Calculated properties

Compound	Symmetry	System	Theory	Remark	Substitutional energy [eV]
Ga$_{2}$CuTa	P4/mmm	niobium replacing tantalum, 1/8 substitution	GGA-PBEsol	-	-0.5
HfK$_{2}$TeO$_{6}$	Fm$\bar{3}$m	niobium replacing hafnium, 1/4 substitution	GGA-PBEsol	-	2.7
RhNb	Pmma	cobalt replacing rhodium (site 2 of 2), 1/12 substitution	r²SCAN	-	1.2
Si$_{4}$CGe$_{3}$	I$\bar{4}$2m	boron replacing carbon, 1/8 substitution	HSE	doubtful: it includes the strain energy of another functional's geometry	0.3
A15 Mo$_{3}$Ge	-	yttrium replacing molybdenum, 1/24 substitution	GGA-PBEsol	-	1.0
CrHfCN	Cm	Fe substituting for Cr, 1 in 8	GGA-PBEsol	doubtful	0.9
Zr$_{3}$S$_{4}$Se$_{2}$	P$\bar{3}$m1	tellurium replacing selenium, 1/14 substitution	r2SCAN+D3(BJ)	-	0.9
Ru3PtPd2Si3	Pm	Ag substituting for Pt, 1 in 4	HSE	doubtful: it includes the strain energy of another functional's geometry	2.1
Al$_{3}$Ga$_{3}$P$_{2}$As$_{4}$	Pmm2	tin replacing gallium (next to 3 As and 1 P), 1/6 substitution	vdW-DF-cx	doubtful: it includes the strain energy of another functional's geometry	1.6
Ni$_{3}$Se$_{4}$O$_{10}$Cl$_{2}$	C2/m	gallium replacing selenium, 1/8 substitution	r²SCAN	not the ground state	-0.9
NbSiSb	P4/nmm	Ga substituting for Sb, 1 in 8	r2SCAN+rVV10	doubtful: it includes the strain energy of another functional's geometry	0.2
Ni6Sb	P4/mmm	Cu substituting for Ni (site 2 of 3), 1 in 24	MS1	doubtful: it includes the strain energy of another functional's geometry	0.1